trigonal As1 Ga2 In1 N2 [P3m1], biaxially strained by +2.4% in the (10-10) plane; hybrid DFT (HSE06); average volume per atom 16.7 Å^3/atom
tetragonal Mg2 Pd3 Y1 [P4/mmm]; hybrid DFT (HSE06); bulk modulus K 91 GPa
monoclinic C3 Ga1 N1 Sn3 [Pm]; DFT (r2SCAN); average volume per atom 14.9 Å^3/atom
tetragonal Ag1 Bi1 Br2 Cl4 Fr2 [I4/mmm]; r²SCAN+D3(BJ)-ATM; relative permittivity ε<sub>r</sub> (electronic contribution, averaged over directions) 4.122; directionally averaged long-wavelength refractive index 2.030
GeSi3 [P-4m2], at 1 GPa; Tersoff (force field); average volume per atom 20.4 Å^3/atom
orthorhombic Br1 K1 [Cmcm]; DFT (PBEsol); relative permittivity ε<sub>r</sub> (electronic contribution, averaged over directions) 2.225; directionally averaged long-wavelength refractive index 1.492; vs expt.: Br1 K1 (Fm-3m): refractive index = 1.53; Br1 K1 (NaCl structure, Fm-3m): electronic permittivity = 2.33 (square of refractive index)
tetragonal Al1 Rh1 Ti2 [P4/mmm]; DFT (PBEsol); average volume per atom 14.8 Å^3/atom
rhombohedral C1 Ge1 Ta2 [R3m]; hybrid DFT (HSE06); average volume per atom 14.0 Å^3/atom
monoclinic Al2 N4 Sc1 Y1 [C2/m], biaxially strained by +2.4% in the (010) plane; HSE12s; calculated E<sub>gap</sub> 2.04 eV
tetragonal B2 C1 Te1 [I-42d]; PET-OMat-S (machine-learned potential); heat of formation 0.47 eV/atom
tetragonal Rh1 Ta5 [P4/mmm], biaxially strained by -1% in the (001) plane; DFT (r2SCAN); frequency of the lowest Γ-point optical mode (negative values denote imaginary frequencies) 74.90 cm-1
rhombohedral Ag1 O1 S1 Y1 [R-3m]; SevenNet-l3i5 (machine-learned potential); frequency of the lowest Γ-point optical mode (negative values denote imaginary frequencies) 63.71 cm-1
rhombohedral H1 Na1 Se1 Zn1 [R-3m]; vdW-DF3-opt2; reciprocal of the direction-averaged inverse hole effective mass 0.581 m0
trigonal Au2 La1 P2 Sr1 [P-3m1], -2.4% axial strain in the [11-20] direction; DFT (r2SCAN); frequency of the lowest Γ-point optical mode (negative values denote imaginary frequencies) 64.25 cm-1
trigonal Cd3 Mg3 S2 Se4 [P-3m1]; ωB97X; average volume per atom 21.1 Å^3/atom
orthorhombic Al5 P4 Sb1 [Imm2]; M06-SX; calculated minimum direct band gap 1.180 eV